Simulation summary

## HfSc2Mn3Ge3 [Amm2]
optB88-vdW results
magnetic moment: 0.8 Bohr magnetons per atom

## PbHgS2 [P-3m1]
TASK results
CBM effective mass: 0.26 m0

## ordered Sb0.5As0.5Bi3 [R3m]
BLYP+D3(BJ)+SOC results
volume: 34 A^3/atom

## SrPtAuIn [R3m]
DFT-r2SCAN results
ΔHf: -0.7 eV per atom

## KNaBa2Br6 [R3], +1.5% biaxial strain parallel to (0001)
DFT-PBEsol results
strain energy per atom: 1.147 meV atom⁻¹
mean in-plane stress σ∥ (positive = tensile): 0.324 GPa

## Sc3LiAl2 [P4/mmm]
PET-MAD-S 1.6 (machine-learned potential) results
remark: without LO-TO splitting
highest Γ-point phonon frequency: 363 cm-1

## tetrataenite (NiFe), +3% strain along the [100] axis, no transverse cell relaxation
DFT-PBEsol results
calculated bandgap energy: 0.0 eV

## Sr4PtAu [P4/mmm]
DFT-PBEsol results
remark: doubtful
out-of-plane (c-axis) ρλ product: 23.33 10⁻¹⁶ Ω m²

## Ti4Co2AlGa5 [I4mm]
DFT-HSE06 results
remark: doubtful
ΔH_mix relative to Ti2CoAl3 (P4/mmm) and Ti2CoGa3 (P4/mmm): -18.08 meV atom⁻¹

## LiSnAs [R-3m], -3% biaxial strain parallel to (10-10)
DFT-r2SCAN results
volume: 21 A^3/atom

## PdAu2Zn2 [R-3m], under biaxial strain of -1.5% in the (0001) plane, other dimensions fixed
DFT-HSE06 results
lowest zone-center optical phonon frequency (negative if imaginary): 102.9 cm-1

## InGa4P3Sb2 [R3m], -1.5% biaxial strain in the (0001) plane
DFT-PBEsol results
volume: 24 A^3/atom

## CrB-type niobium monoboride [Cmcm], under biaxial strain of +1.6% in the (001) plane, other dimensions fixed
SevenNet-0 (machine-learned potential) results
strain energy per atom: 9.480 meV atom⁻¹
mean in-plane stress σ∥ (positive = tensile): 7.864 GPa

## CsNa2As [R3m]
DFT-HSE06 results
calculated smallest direct gap: 0.529 eV

## Cs2AgBr [P4/mmm]
MGGAC results
harmonic average of the effective mass of holes over crystal directions: 0.353 m0

## LiTlO [R-3m]
MACE-MPA-0+D3(BJ) (machine-learned potential) results
remark: without LO-TO splitting
highest Γ-point phonon frequency: 501 cm-1

## Cu2SnS3 [Imm2], -1% biaxial strain in the (001) plane
DFT-r2SCAN results
D(E) averaged from about 0.2 eV below to about 0.2 eV above EF: 0.038 states/eV per atom
strain energy per atom: 1.050 meV atom⁻¹
mean in-plane stress σ∥ (positive = tensile): -0.852 GPa

## RuCuO3 [Pmmm]
DFT-HSE06 results
volume: 11 A^3/atom

## zinc blende cadmium(II) telluride, ε_[110] = -1.6%, uniaxial
DFT-PBEsol results
strain energy per atom: 1.232 meV atom⁻¹
tension-positive uniaxial stress: -0.645 GPa

## half-Heusler VCoGe
DFT-PBEsol results
remark: doubtful
low-frequency dielectric constant: 43

## La3As2Se [Immm], fixed La3As2S cell
HISS results
D(E) averaged from about 0.2 eV below to about 0.2 eV above EF: 0.229 states/eV per atom

## AgRuAu2 [I-4m2]
DFT-PBEsol results
volume: 16 A^3/atom

## Sc2OS [R-3m]
DFT-r2SCAN results
D(E) averaged from about 0.2 eV below to about 0.2 eV above EF: 0.194 states/eV per atom
avg. Fermi velocity vF: 2.668 10⁵ m/s

## LiAgAt2 [P3m1]
DFT-HSE06 results
calculated bandgap energy: 2.3 eV